First-principles data

cesium potassium magnesium bromide CsKMgBr4 [P2_1/m]; r2SCAN+rVV10; E_f: -1.9 eV atom⁻¹
La8GeAs3Se4 [R-3m]; r2SCAN+rVV10; CIE L*: 58; colour parameter a*: -4; CIE 1976 b* coordinate: -6; C* (CIELAB color): 7